Cu monomer on Ru(0001) with a quarter of the first-layer atoms replaced by Pb by GGA-PBEsol (remark: the added element's arrangement is assumed) -> nearest-neighbour distance to Ru at the preferred adsorption site 2.52 Å, adsorption height at the most stable site, measured from the clean surface's topmost atom 1.08 Å, net Bader charge at the lowest-energy adsorption site -0.02 e, adatom local spin magnetic moment, magnitude, by Hirshfeld analysis at the energetically most favorable site 0.00 μB